DFT results

Q: What does PBEsol give for monoclinic AlScTa₂O₈ in P2, No. 3 (at 8 GPa)?
A: The V/N is 10.4 Å³ per atom.

Q: What does PET-OMat-S (machine-learned potential) give for trigonal MgZnPI in P3m1, No. 156 (+1.6% biaxial strain in the (0001) plane, other dimensions held)?
A: The strain energy per atom is 4.220 meV/atom and the mean biaxial stress (tension positive) is 1.384 GPa.

In experiments on unstrained Fe0.5Ni0.5 (alloy, Fm-3m), the ordered moment is 2.6 μB (for Fe, neutron diffraction and magnetometry).
Task: estimate the PW91 result for L10 NiFe in P4/mmm, No. 123 (+1% biaxial strain in the (001) plane).
Answer: electronic DOS in a window of about ±0.2 eV centered on the Fermi energy 0.646 states/eV per atom, average band velocity magnitude at E_F 4.465 10⁵ m/s, spin polarization near the Fermi level -47.85 % and largest on-site spin moment 2.683 Bohr magnetons

Task: estimate the PBE result for tetragonal Cu₂HgSnS₄ in I4̄2m, No. 121.
Answer: ΔE_f -0.29 eV/atom